cubic Ta3Co3Sb4 in I-43d, (110) surface plane, no spin
functional: r2SCAN+rVV10
valence band maximum below the vacuum level: 4.72 eV

tetragonal Mg2SnGeAs4 in I-42m, (102) surface plane
functional: r2SCAN+rVV10
valence band maximum below the vacuum level: 5.28 eV

triclinic Ag8Al6RhHfF32 in P-1, (201) surface plane
functional: r2SCAN meta-GGA
valence band maximum below the vacuum level: 5.78 eV

tetragonal Ba3PbO5 in P4/ncc, (101) surface plane
functional: r2SCAN+rVV10
valence band maximum below the vacuum level: 4.21 eV

quartz-type germania, (0001) surface plane
functional: r2SCAN meta-GGA
valence band maximum below the vacuum level: 8.70 eV

tetragonal ordered Rb0.5K0.5Sn in I4_1/acd, (112) surface plane
functional: r2SCAN+rVV10
valence band maximum below the vacuum level: 2.45 eV

orthorhombic MgBeF4 in Cmcm, (112) surface plane
functional: r2SCAN+rVV10
valence band maximum below the vacuum level: 9.46 eV

orthorhombic boron trioxide (B2O3) in Pbcn, (110) surface plane
functional: r2SCAN meta-GGA
valence band maximum below the vacuum level: 8.23 eV